When AlNO₄ (P6₃mc, No. 186) is calculated with DFT (PBEsol), the electron effective mass is 0.74 m_e.
We ran GFN1-xTB (tight binding) on AlGa₃As₃Sb (Pmm2, No. 25) and found that its elastic Debye temperature is 245.9 K.
When HfSSe (P3m1, No. 156) (-1.5% [11̄00] uniaxial strain) is calculated with rev-vdW-DF2, the lowest optical phonon at the zone centre (negative if imaginary) is 97.59 cm⁻¹.
When TiCo₂PtSi₄ (titanium cobalt platinum silicide) (Pm, No. 6) (-1% [100] uniaxial strain) is calculated with DFT (PBE), the volume is 14 Å³/atom.
When WO3 (P4/nmm) (-2% biaxial strain in the (001) plane) is calculated with DFT (PBE) (remark: doubtful), the hole mass (harmonic mean over directions) is 1.532 m_e.
When CdSiN₂ (R3m, No. 160) is calculated with DFT (PBE), the density is 5.601 g/cm³, the mean distance to the nearest neighbour is 1.847 Å, the lattice constant a is 3.168 Å, the lattice constant c is 17.25 Å and the mean distance from the Cd site to its 4 nearest neighbours is 2.198 Å.
We ran r2SCAN meta-GGA on Co₃NiSi₄ (cobalt nickel silicide) (R3, No. 146) (at the lattice parameters of Co₃PtSi₄) and found that its calculated band gap is 0.0 eV.
We ran DFT (PBE) on KLaSn₂O₆ (potassium lanthanum tin oxide) (P4/mmm, No. 123) (input geometry with Cm symmetry) (remark: doubtful: it includes the strain energy of another functional's geometry) and found that its formation energy is -2.1 eV/atom.